F3 K1 Pd1 in Pm-3m, No. 221 by r2SCAN → theoretical minimum direct band gap 2.18 eV
tetragonal BaTiO3 by r2SCAN → theoretical minimum direct band gap 2.70 eV [measured: smallest direct gap = 3.05 eV (298 K, optical absorption)]
La2 Mn1 O6 Pd1 in P2_1/c, No. 14 by r2SCAN → theoretical minimum direct band gap 0.82 eV
wurtzite ZnSe by r2SCAN → theoretical minimum direct band gap 1.92 eV [measured: band gap = 2.8 eV (wurtzite, 0 K, direct)]